{"compound": "ZrSi2", "space_group": "Cmcm", "method": "DFT (r2SCAN)", "frequency of the lowest Γ-point optical mode [1/cm]": 154, "highest Γ-point phonon frequency without LO–TO splitting [1/cm]": 453}
{"compound": "PbCdGeS4", "space_group": "I-4", "method": "r²SCAN+rVV10", "frequency of the lowest Γ-point optical mode [1/cm]": 23, "frequency of the highest optical mode at the Γ point (LO–TO splitting included) [1/cm]": 415}
{"compound": "RbIBr2", "space_group": "C2/m", "method": "r²SCAN+rVV10", "frequency of the lowest Γ-point optical mode [1/cm]": 51, "frequency of the highest optical mode at the Γ point (LO–TO splitting included) [1/cm]": 204}
{"compound": "Li2P2S6", "space_group": "C2/m", "method": "r²SCAN+D4", "frequency of the lowest Γ-point optical mode [1/cm]": 16, "frequency of the highest optical mode at the Γ point (LO–TO splitting included) [1/cm]": 674, "lowest principal value of static ε_r": 5.72}